crystal, symmetry, theory, result
Ba₂Sr₂Zn, I4/mmm, r²SCAN, cell parameter a 4.187 Å; c-axis lattice parameter 27.82 Å; mass density 3.508 g/cc; average distance from each atom to its closest neighbor 3.787 Å; shortest bond length from Zn to its first coordination sphere 3.521 Å; longest center-to-vertex distance in the Zn coordination polyhedron 3.521 Å
MnFe₄, C2/m, GGA-PBEsol, cell parameter a 11.56 Å; lattice constant b 3.962 Å; c-axis lattice parameter 2.408 Å; mass density 8.461 g/cc; average distance from each atom to its closest neighbor 2.408 Å; lattice angle β of the conventional cell 98.02 degrees